Calculated properties

K₂NaSc₃Se₆ (Cm) | DFT (LDA) (remark: doubtful: it includes the strain energy of another functional's geometry) | mixing energy relative to KScSe₂ and NaScSe₂ in the R3m structure: 9.372 meV atom⁻¹